First-principles data

According to ωB97M-V//ωB97X-D3(BJ), the gas-phase dissociative electron attachment e⁻ + Rh(Me-amd)(CO) → Rh(CO)⁻ + Me-amd (Me-amd: N,N'-dimethylacetamidinato) (remark: not checked against measurements) has a thermodynamic threshold energy at 0 K of 2.17 eV.
According to ωB97M-V//ωB97X-D3(BJ), the gas-phase dissociative ionization e⁻ + MgCl(SMe) → MgCl⁺ + SMe + 2 e⁻ (remark: not checked against measurements) has a thermodynamic threshold energy at 0 K of 10.84 eV.
According to CCSD(T)//ωB97X-D3(BJ), the gas-phase dissociative ionization e⁻ + GeMeF → GeF + CH3⁺ + 2 e⁻ (remark: not checked against measurements) has a thermodynamic threshold energy at 0 K of 12.60 eV.
According to B2GP-PLYP-D3(BJ)//ωB97X-D3(BJ), the gas-phase dissociative ionization e⁻ + Ru(acac)(CO)2 → Ru(acac)(CO) + CO⁺ + 2 e⁻ (acac: acetylacetonato) (remark: not checked against measurements) has a thermodynamic threshold energy at 0 K of 16.55 eV.
According to CCSD(T)//ωB97X-D3(BJ), the gas-phase dissociative ionization e⁻ + TaCl2(NMe2) → TaCl(NMe2)⁺ + Cl + 2 e⁻ (remark: not checked against measurements; a ground state's spin is unsure) has a thermodynamic threshold energy at 0 K of 11.49 eV.
At the r²SCAN-D4//ωB97X-D3(BJ) level, the gas-phase dissociative ionization e⁻ + InH2(OH2) → InH2⁺ + H2O + 2 e⁻ (remark: not checked against measurements) shows a thermodynamic threshold energy at 0 K of 7.18 eV.
According to B2GP-PLYP-D3(BJ)//ωB97X-D3(BJ), the gas-phase dissociative electron attachment e⁻ + Ta(NtBu)(NEtMe) → Ta(NtBu) + NEtMe⁻ (remark: not checked against measurements) has a thermodynamic threshold energy at 0 K of 3.29 eV.
At the B2GP-PLYP-D3(BJ)//ωB97X-D3(BJ) level, the gas-phase dissociative ionization e⁻ + tBuSH → (CH3)2CSH⁺ + CH3 + 2 e⁻ (parent molecule: tert-butanethiol) (remark: not checked against measurements) shows a thermodynamic threshold energy at 0 K of 9.81 eV.
According to ωB97M-V//ωB97X-D3(BJ), Fe(CO)⁻ formation through loss of neutral CO in DEA to gaseous Fe(CO)2 (remark: not checked against measurements; spin-contaminated) has a thermodynamic threshold energy at 0 K of 0.48 eV.
At the CCSD(T)//ωB97X-D3(BJ) level, the gas-phase dissociative ionization e⁻ + TiF2(NH2) → TiF(NH2) + F⁺ + 2 e⁻ (remark: not checked against measurements) shows a thermodynamic threshold energy at 0 K of 23.96 eV.
At the B2GP-PLYP-D3(BJ)//ωB97X-D3(BJ) level, the gas-phase EI fragmentation SO(OH) + e⁻ → [S(OH)]⁺ + O + 2e⁻ (remark: not checked against measurements) shows a thermodynamic threshold energy at 0 K of 14.22 eV.
According to ωB97M-V//ωB97X-D3(BJ), the gas-phase ion-pair dissociation e⁻ + TiClBr3 → TiClBr2⁺ + Br⁻ + e⁻ (remark: not checked against measurements) has a thermodynamic threshold energy at 0 K of 8.63 eV.